Computed values

SrCaIn2Al2Te4Se4 (P2)
functional: M06-SX
remark: doubtful: it includes the strain energy of another functional's geometry
energy of mixing from SrCaIn2Al2Te8 and SrCaIn2Al2Se8 in the P422 structure: 22.65 meV/atom